First-principles data

At the HSEsol level, a nanosheet of Bi₂I₂SSe (No. 6) (thickness of 2 layers) (remark: doubtful) shows an electron affinity of 4.47 eV.

According to GGA-PBEsol, the (010) surface plane of Mg₃SSe₂ (No. 9) (6.2 Å thick layer) has an electron affinity of 3.24 eV.

At the LDA level, a nanosheet of MoSe₂Te₂W (No. 12) (thickness of 2 layers) shows an electron affinity of 3.64 eV.

At the r²SCAN level, the (010) surface of Ga4P3Sb (Cm) (5.9 Å film) shows an electron affinity of 4.88 eV.

At the GGA-PBEsol level, the (100) surface plane of Ag₂GeHgSe₄ (No. 121) (11.8 Å thick layer) shows an electron affinity of 5.09 eV.

According to HISS, the (010) surface plane of Al₄As₃InP₂ (No. 8) (8.0 Å thick layer) has an electron affinity of 3.99 eV.

At the HSE06 level, the (11-20) surface plane of CaHSbZn (No. 160) (4.3 Å thick layer) shows an electron affinity of 2.51 eV.

At the r2SCAN+D3(BJ) level, a nanosheet of S₄Se₂TiZr₂ (No. 8) (thickness of 2 layers) (remark: doubtful) shows an electron affinity of 5.47 eV.

According to GGA-PBEsol, the (001) surface of YWN3 (C2/c) (5.8 Å film) has an electron affinity of 3.65 eV.

According to HSE06, the (010) surface plane of La₂O₆ScY (No. 14) (5.9 Å thick layer) has an electron affinity of 1.80 eV.

According to GGA-PBEsol, the (100) surface plane of O₃SeSr (No. 62) (6.2 Å thick layer) has an electron affinity of 1.18 eV.

At the HSE06 level, the (010) surface plane of Hg₃Se₂Te₃Zn₂ (No. 8) (6.5 Å thick layer) shows an electron affinity of 3.82 eV.

At the r²SCAN level, the (100) surface of HfO2 (C2/m) (10.3 Å film) shows an electron affinity of 2.69 eV. Experiment gives HfO2 (phase not stated) an electron affinity of 2.7 eV.

According to r²SCAN, the (11-20) surface of MgCuAs (P3m1) (6.2 Å film) has an electron affinity of 4.10 eV.

According to SCAN+rVV10, the (100) surface plane of CaF₃Rb (No. 127) (12.5 Å thick layer) has an electron affinity of 1.28 eV.

At the SCAN+rVV10 level, the (110) surface plane of F₆Fr₂InNa (No. 225) (12.7 Å thick layer) shows an electron affinity of 2.28 eV.